Computed values

A C atom (bonded to 2 O and C) of intact adsorbed acetic acid on bare amorphous Al2O3 (coverage 0.90 per nm²) was studied in r²SCAN ΔSCF on r²SCAN+rVV10 geometries (remark: not checked against measurements; one small patch, and a learned potential made the glass; at best metastable, as a reacted form is lower), where its ΔBE_initial-state(C 1s) vs. C bonded to 2 O and C in AcOH(g) equals 2.20 eV.
A C atom (bonded to 3 H and C; one of 2 alike) of intact adsorbed iPrOH on clean h-La2O3(0001) surface (surface concentration Γ = 0.83 nm⁻²) was studied in r²SCAN ΔSCF on r²SCAN+rVV10 geometries (remark: not checked against measurements), where its initial-state part of the C 1s shift (relative to C bonded to 3 H and C in gaseous iPrOH, a mean over 2 such atoms) equals -0.05 eV.
Within r²SCAN ΔSCF on r²SCAN+rVV10 geometries, a C atom (bonded to O and 2 C; one of 2 alike) of intact adsorbed acetylacetone (enol) on amorphous SiO2 after drying, with 1.4 free OH/nm² and exposed, strained Si centers (surface concentration Γ = 0.69 nm⁻²) (remark: not checked against measurements; one small patch, and a learned potential made the glass; the surface is metastable, as it has a lower form; at best metastable, as a reacted form is lower) is found to have an initial-state part of the C 1s shift (relative to C bonded to O and 2 C in gaseous Hacac, C-O 1.25 Å, C-C 1.43 to 1.50 Å) of 1.98 eV.
A C atom (bonded to O and Co; C-O 1.16 Å, C-Co 1.73 Å) of intact adsorbed Co(CO)3(NO) on hydroxylated monoclinic HfO2(-111) surface (2.3 terminal OH/nm², 2.3 bridging OH/nm²) (surface concentration Γ = 0.76 nm⁻²) was studied in r²SCAN ΔSCF on r²SCAN+rVV10 geometries (remark: not checked against measurements; a bond of the surface opens), where its initial-state effect on the carbon 1s binding-energy shift with respect to C bound to O and Co in gas-phase Co(CO)3(NO) equals -0.11 eV.
Within r²SCAN ΔSCF on r²SCAN+rVV10 geometries, a C atom (in C4H10O2Sb; bonded to 3 H and C; one of 2 alike) of the adsorbed product of the step N-H* + Sb(OEt)3 → N-Sb(OEt)2* + EtOH on β-Si3N4(0001) (6.0 NH2/nm², 6.0 NH/nm²) (surface concentration Γ = 0.67 nm⁻²) (remark: not checked against measurements; the product may have lower forms) is found to have an initial-state part of the C 1s shift (relative to C bonded to 3 H and C in gaseous Sb(OEt)3) of -0.38 eV.
Within r²SCAN ΔSCF on r²SCAN+rVV10 geometries, a C atom (bonded to 2 F and C) of intact adsorbed hexafluorobutadiene on clean MgO(100) (surface concentration Γ = 0.71 nm⁻²) (remark: not checked against measurements; at best metastable, as a reacted form is lower) is found to have a ΔBE_initial-state(C 1s) vs. C bonded to 2 F and C in C4F6(g) of -1.30 eV.
Within r²SCAN ΔSCF on r²SCAN+rVV10 geometries, a C atom (in C8H23N2Si; bonded to 3 H and C; 4.0 Å above the adsorbate-free surface's top heavy atom; one of 2 alike) of reacted SiH2(NEt2)2 (turned into C8H23N2Si (with H from the slab, on Ru)) on Ru(0001), with a full layer of H in fcc hollows (coverage 0.63 per nm²) (remark: not checked against measurements; other products may be lower) is found to have an initial-state part of the C 1s shift (relative to C bonded to 3 H and C in gaseous SiH2(NEt2)2, after adding the adsorbate-free surface's work function) of 2.01 eV.
A C atom (in C2H6N; bonded to 3 H and N; one of 2 alike) of the adsorbed product of the step Zr(NMe2)4 → Zr(NMe2)3* + NMe2* on clean TiN(100) (surface concentration Γ = 0.86 nm⁻²) was studied in r²SCAN ΔSCF on r²SCAN+rVV10 geometries (remark: not checked against measurements; the program warned about the relaxation's electronic state; the product may have lower forms), where its initial-state part of the C 1s shift (relative to C bonded to 3 H and N in gaseous Zr(NMe2)4, a mean over 8 such atoms, after adding the adsorbate-free surface's work function) equals -0.08 eV.
Within r²SCAN ΔSCF on r²SCAN+rVV10 geometries, a C atom (in C5HF6O2; bonded to 3 F and C; one of 2 alike) of reacted hexafluoroacetylacetone (enol) (split into C5HF6O2 (on Ga) and H (on O)) on am-InGaZnO4 with a surface OH concentration of 6.9 per nm² (surface concentration Γ = 0.86 nm⁻²) (remark: not checked against measurements; one small patch, and a learned potential made the glass; the surface is metastable, as it has a lower form; other products may be lower) is found to have an initial-state part of the C 1s shift (relative to C bonded to 3 F and C in gaseous Hhfac, a mean over 2 such atoms) of -0.41 eV.
A C atom (bonded to 3 H and C; one of 4 alike) of intact adsorbed Zr(NEtMe)4 on bare Cu(111) surface (surface concentration Γ = 0.67 nm⁻²) was studied in r²SCAN ΔSCF on r²SCAN+rVV10 geometries (remark: not checked against measurements), where its initial-state part of the C 1s shift (relative to C bonded to 3 H and C in gaseous Zr(NEtMe)4, after adding the adsorbate-free surface's work function) equals 1.36 eV.
Within r²SCAN ΔSCF on r²SCAN+rVV10 geometries, a C atom (bonded to O and Co, and to N of the surface) of intact adsorbed CoCp(CO)2 on clean AlN(10-10) (surface concentration Γ = 1.08 nm⁻²) (remark: not checked against measurements) is found to have an initial-state part of the C 1s shift (relative to C bonded to O and Co in gaseous CoCp(CO)2) of 1.07 eV.